DFT results

PdNi (P-6m2), (11-20) surface, 6.6 Å film; DFT (PBEsol); average nearest-neighbor distance 2.432 angstrom; extent of the slab's atomic coordinates along the surface normal 5.384 angstrom; shortest interatomic contact 2.321 angstrom
MgCu4Sn (F-43m), point defect V_Sn×, 24 atoms per supercell; DFT (PBEsol); DOS near EF (about ±0.4 eV) 0.333 states/eV per atom
Au5Ga (R32); DFT (PBEsol); DOS near EF (about ±0.4 eV) 0.360 states/eV per atom
PtSn3P2 (P1); DFT (r2SCAN); DOS near EF (about ±0.4 eV) 0.129 states/eV per atom